We ran r2SCAN+rVV10 on the reaction Hf(NMe2)4 → C8H23HfN4* + H* (by C-H scission, on the surface's metal atoms; Hf(NMe2)4 = tetrakis(dimethylamido)hafnium) at a full inhibitor layer of butanethiol (bound by BuSH → C4H9S* + ½ H2; 5.0 per nm²) on (2×1) oxygen-covered Mo(110) surface (½ ML in threefold sites) (1.82 nm² cell) (remark: an unconfirmed saddle; its electronic state is in doubt) and found that its Bader charge of the reacting Mo atom at the transition state is 1.26 e, its Bader charge of the reacting C atom at the transition state is 0.54 e and its Bader charge of the reacting H atom at the transition state is -0.35 e.